Relaxed structures from a DFT study of Fe on Ga's site next to Zn on Ga's site in Ga2O3 (C2/m); on the Ga site with 4 O at a mean 1.84 Å and the Ga site with 6 O at a mean 2.00 Å

They can include metastable forms, forms that only their symmetry keeps from distorting, and reference structures, such as a clean host or a free molecule. Many lattices were held, and may come from another functional. Learned potentials proposed many of the starting structures, and made any amorphous part.

A supercell with the defect (1 Fe, 66 Ga, 102 O and 1 Zn atoms, charge +1, net moment 3 μB), relaxed in HSE06:
170
Lattice="-3.3507 -4.5598 -11.2842 -1.3888 -12.1593 5.641 -10.8679 6.0797 -5.6454" pbc="T T T"
Ga -13.517 1.519 -15.273
O -13.083 -4.549 -13.49
O -13.078 -1.523 -13.492
O -13.07 1.519 -13.498
Ga -10.163 -0.001 -12.96
Ga -10.167 -3.037 -12.943
O -9.172 -1.515 -12.657
O -9.188 -4.56 -12.636
Ga -13.412 -6.068 -12.331
Ga -13.404 -3.036 -12.328
Ga -13.394 -0.001 -12.342
O -11.497 0.006 -11.659
O -11.529 -6.053 -11.646
O -5.386 -4.561 -11.649
O -11.504 -3.038 -11.642
O -13.579 -7.589 -10.918
O -7.44 -6.084 -10.92
O -13.573 -4.548 -10.92
O -7.435 -3.04 -10.924
O -13.558 -1.515 -10.924
Ga -5.546 -6.086 -10.262
Ga -11.671 -10.643 -10.228
Ga -11.701 -7.591 -10.234
Ga -11.676 -4.562 -10.234
Ga -5.557 -3.055 -10.233
Ga -11.664 -1.526 -10.243
Ga -11.671 1.514 -10.25
O -9.85 -7.548 -9.907
O -3.642 -6.079 -9.908
O -9.752 -4.572 -9.853
O -9.75 -1.529 -9.908
O -9.743 1.525 -9.941
Zn -8.804 -9.112 -9.748
Ga -8.801 -6.123 -9.669
Ga -8.761 -3.047 -9.616
Ga -8.783 -0.004 -9.608
O -12.055 -12.17 -9.074
O -12.044 -9.11 -9.065
O -5.918 -7.603 -9.102
O -12.05 -6.07 -9.056
O -5.922 -4.579 -9.075
O -12.009 -3.044 -9.077
O -5.904 -1.533 -9.071
O -11.988 -0.004 -9.091
O -11.997 3.034 -9.096
O -8.308 -12.149 -7.847
O -8.374 -6.221 -7.79
O -8.306 -3.061 -7.835
O -8.31 0 -7.843
O -8.384 -8.93 -7.73
Ga -5.421 -7.597 -7.357
Ga -5.436 -13.677 -7.305
Ga -5.44 -10.634 -7.317
Ga -11.551 -9.129 -7.318
Ga -11.563 -6.065 -7.305
Ga -5.44 -4.565 -7.308
Ga -11.557 -3.041 -7.305
Ga -5.442 -1.527 -7.295
Ga -11.545 -0.008 -7.313
Ga -11.547 3.042 -7.318
O -4.463 -12.149 -7.005
O -10.543 -10.631 -7.022
O -4.467 -9.11 -7.001
O -10.503 -7.596 -6.979
O -4.459 -6.086 -7.008
O -10.55 -4.568 -7.014
O -4.458 -3.05 -7.011
O -10.556 -1.531 -7.018
O -10.562 1.518 -7.032
O -10.562 4.566 -7.032
Ga -8.653 -13.7 -6.706
Fe -8.665 -7.612 -6.67
Ga -2.535 -3.041 -6.701
Ga -8.656 -1.513 -6.686
Ga -8.661 1.523 -6.681
Ga -8.674 -10.702 -6.646
Ga -8.675 -4.522 -6.641
O -6.856 -7.59 -6.081
O -6.779 -13.67 -6.005
O -6.81 -10.585 -6.025
O -12.883 -9.108 -6.027
O -12.893 -6.095 -6.018
O -6.803 -4.603 -6.016
O -6.783 -1.533 -5.996
O -6.779 1.516 -6.001
O -8.825 -12.144 -5.266
O -8.842 -9.021 -5.303
O -8.842 -6.159 -5.312
O -2.689 -4.56 -5.297
O -8.832 -3.057 -5.261
O -2.705 -1.528 -5.282
O -8.831 -0.004 -5.274
O -8.832 3.035 -5.284
Ga -6.944 -12.183 -4.577
Ga -6.923 -9.137 -4.568
Ga -13.086 -7.599 -4.602
Ga -6.931 -6.058 -4.569
Ga -6.946 -3.023 -4.57
Ga -6.946 0.005 -4.582
Ga -6.936 3.041 -4.591
O -5.039 -15.203 -4.27
O -5.044 -12.151 -4.274
O -5.03 -9.112 -4.29
O -11.171 -7.593 -4.292
O -5.032 -6.09 -4.305
O -11.146 -4.562 -4.29
O -5.04 -3.05 -4.286
O -11.164 -1.517 -4.267
O -5.033 -0.009 -4.271
O -11.169 1.524 -4.276
Ga -4.056 -13.678 -3.983
Ga -4.04 -10.637 -3.981
Ga -10.201 -9.1 -3.963
Ga -4.028 -7.598 -3.983
Ga -10.191 -6.086 -3.97
Ga -4.038 -4.565 -4.014
Ga -10.183 -3.033 -3.965
Ga -4.049 -1.53 -3.984
Ga -10.179 0.006 -3.983
Ga -10.17 3.039 -3.988
O -7.261 -7.599 -3.46
O -7.304 -10.639 -3.444
O -7.302 -4.56 -3.435
O -7.288 -1.514 -3.423
O -7.282 1.522 -3.429
O -3.554 -4.571 -2.261
O -3.604 -13.677 -2.209
O -3.595 -10.636 -2.208
O -9.7 -9.117 -2.214
O -3.584 -7.6 -2.212
O -9.699 -6.079 -2.215
O -9.72 -3.032 -2.198
O -3.587 -1.531 -2.212
O -3.576 1.507 -2.211
Ga -6.835 -10.64 -1.658
Ga -6.823 -7.597 -1.661
Ga -6.832 -4.558 -1.648
Ga -6.827 -1.52 -1.647
O -5.849 -12.161 -1.381
O -5.842 -9.123 -1.391
O -5.836 -6.077 -1.394
O -11.964 -4.558 -1.379
O -5.836 -3.043 -1.384
Ga -3.933 -12.158 -1.054
Ga -3.911 -6.066 -1.063
Ga -3.908 -3.071 -1.073
Ga -3.925 -0.014 -1.053
Ga -3.927 -9.115 -1.047
Ga -10.046 -7.597 -1.041
Ga -10.052 -4.558 -1.044
O -2.028 -9.137 -0.368
O -8.169 -7.613 -0.375
O -2.008 -6.11 -0.374
O -8.177 -4.558 -0.363
O -2.01 -3.017 -0.383
O -4.021 -4.562 0.262
O -4.087 -10.652 0.357
O -4.087 -7.611 0.355
O -10.214 -6.077 0.359
Ga -2.203 -10.636 1.045
Ga -2.208 -7.595 1.041
Ga -2.211 -4.564 1.011
O -6.414 -9.132 1.375
O -6.466 -6.136 1.4
Ga -5.429 -10.65 1.655
Ga -5.435 -7.596 1.651
O -2.536 -12.157 2.201
O -2.535 -9.119 2.203
O -2.57 -6.066 2.203
Ga -2.083 -12.158 3.978

A supercell with the defect (1 Fe, 66 Ga, 102 O and 1 Zn atoms, charge +1, net moment 5 μB), relaxed in HSE06:
170
Lattice="-3.3507 -4.5598 -11.2842 -1.3888 -12.1593 5.641 -10.8679 6.0797 -5.6454" pbc="T T T"
Ga -13.536 1.521 -15.264
O -13.067 -4.556 -13.488
O -13.067 -1.512 -13.494
O -13.065 1.525 -13.493
Ga -10.175 -3.041 -12.939
Ga -10.174 -0.008 -12.947
O -9.185 -1.523 -12.655
O -9.192 -4.564 -12.644
Ga -13.433 -6.065 -12.336
Ga -13.4 -3.032 -12.333
Ga -13.403 0.004 -12.334
O -11.522 -3.029 -11.65
O -11.553 -6.092 -11.638
O -5.372 -4.545 -11.649
O -11.51 0.01 -11.65
O -7.359 -6.096 -10.994
O -13.623 -7.604 -10.917
O -13.568 -4.563 -10.916
O -7.449 -3.041 -10.912
O -13.567 -1.51 -10.927
Ga -11.78 -7.603 -10.273
Ga -5.547 -6.079 -10.25
Ga -11.683 -10.651 -10.24
Ga -11.668 -4.551 -10.224
Ga -5.578 -3.05 -10.231
Ga -11.676 -1.521 -10.234
Ga -11.671 1.518 -10.245
O -9.759 -7.68 -10.119
O -3.645 -6.082 -9.912
O -9.809 -4.527 -9.887
O -9.766 -1.512 -9.899
O -9.746 1.534 -9.932
Ga -8.719 -9.198 -9.664
Zn -8.714 -6.051 -9.648
Ga -8.798 -3.053 -9.608
Ga -8.776 0.003 -9.623
O -12.016 -12.162 -9.08
O -11.964 -9.105 -9.08
O -5.895 -7.606 -9.095
O -11.986 -6.114 -9.08
O -5.926 -4.577 -9.066
O -12.051 -3.031 -9.07
O -5.908 -1.519 -9.075
O -12.014 0.007 -9.082
O -12.003 3.037 -9.091
O -8.316 -12.187 -7.866
O -8.347 -9.125 -7.885
O -8.305 -0.007 -7.851
O -8.324 -3.072 -7.823
O -8.37 -6.225 -7.72
Ga -5.457 -13.674 -7.307
Ga -5.443 -10.629 -7.315
Ga -11.554 -9.133 -7.299
Ga -5.424 -7.595 -7.332
Ga -11.563 -6.076 -7.305
Ga -5.446 -4.558 -7.298
Ga -11.563 -3.041 -7.308
Ga -5.447 -1.52 -7.301
Ga -11.547 -0.008 -7.31
Ga -11.528 3.031 -7.321
O -4.47 -12.151 -7.012
O -10.562 -10.646 -7.024
O -4.453 -9.114 -7.01
O -10.527 -7.601 -7.043
O -4.456 -6.076 -7.008
O -10.57 -4.567 -7.004
O -4.461 -3.04 -7.003
O -10.565 -1.53 -7.013
O -10.549 1.508 -7.029
O -10.567 4.564 -7.03
Ga -8.668 -13.705 -6.689
Ga -8.658 -10.678 -6.732
Fe -8.661 -7.6 -6.664
Ga -2.542 -3.038 -6.695
Ga -8.658 -1.52 -6.691
Ga -8.648 1.517 -6.698
Ga -8.691 -4.531 -6.599
O -6.789 -13.671 -6.003
O -6.802 -10.607 -6.025
O -12.893 -9.112 -6.021
O -6.809 -7.601 -6.041
O -12.899 -6.091 -6.02
O -6.789 -4.574 -5.992
O -6.778 -1.53 -5.99
O -6.777 1.52 -6.011
O -8.833 -12.139 -5.291
O -8.842 -9.018 -5.338
O -2.698 -4.553 -5.28
O -2.703 -1.525 -5.291
O -8.817 -0.012 -5.273
O -8.826 3.042 -5.286
O -8.828 -6.035 -5.214
O -8.833 -3.036 -5.245
Ga -6.962 -12.163 -4.596
Ga -6.921 -9.12 -4.597
Ga -13.077 -7.597 -4.603
Ga -6.942 -6.051 -4.555
Ga -6.94 -3.025 -4.58
Ga -6.94 -0.001 -4.582
Ga -6.941 3.032 -4.595
O -5.059 -15.207 -4.26
O -5.057 -12.142 -4.274
O -5.027 -9.114 -4.284
O -11.159 -7.584 -4.301
O -5.033 -6.082 -4.278
O -11.172 -4.548 -4.267
O -11.164 -1.511 -4.268
O -5.033 -0.008 -4.285
O -11.141 1.518 -4.272
O -5.04 -3.046 -4.25
Ga -4.099 -13.676 -3.975
Ga -4.043 -10.638 -3.984
Ga -10.18 -9.095 -3.984
Ga -4.035 -7.597 -3.987
Ga -10.197 -6.064 -3.953
Ga -4.041 -4.562 -3.99
Ga -10.19 -3.031 -3.961
Ga -4.046 -1.525 -4.002
Ga -10.159 -0.001 -3.981
Ga -10.162 3.044 -3.985
O -7.313 -10.621 -3.454
O -7.27 -7.598 -3.448
O -7.255 -4.53 -3.397
O -7.258 -1.529 -3.399
O -7.283 1.516 -3.432
O -3.596 -13.68 -2.216
O -3.582 -10.644 -2.213
O -9.702 -9.111 -2.22
O -3.59 -7.598 -2.214
O -9.717 -6.077 -2.194
O -3.628 -4.545 -2.206
O -9.73 -3.036 -2.192
O -3.602 -1.538 -2.234
O -3.588 1.499 -2.204
Ga -6.835 -10.639 -1.674
Ga -6.824 -7.608 -1.664
Ga -6.851 -4.579 -1.623
Ga -6.849 -1.504 -1.619
O -5.846 -12.158 -1.39
O -5.836 -9.126 -1.388
O -5.843 -6.083 -1.365
O -11.982 -4.554 -1.381
Ga -3.932 -12.16 -1.056
Ga -3.922 -9.123 -1.057
Ga -3.917 -6.084 -1.062
O -5.893 -3.047 -1.131
Ga -10.052 -7.601 -1.04
Ga -10.089 -4.564 -1.048
Ga -3.864 -3.026 -1.035
Ga -3.921 -0.024 -1.041
O -2.035 -9.126 -0.367
O -8.164 -7.599 -0.367
O -2.025 -6.089 -0.377
O -8.207 -4.571 -0.359
O -1.989 -3.074 -0.38
O -4.055 -4.578 0.345
O -4.091 -10.65 0.356
O -4.088 -7.606 0.35
O -10.227 -6.077 0.377
Ga -2.212 -10.635 1.046
Ga -2.203 -7.599 1.041
Ga -2.167 -4.565 1.03
O -6.419 -9.144 1.361
O -6.411 -6.112 1.359
Ga -5.426 -7.637 1.645
Ga -5.427 -10.658 1.661
O -2.545 -12.161 2.198
O -2.555 -9.115 2.202
O -2.552 -6.072 2.196
Ga -2.09 -12.16 3.974
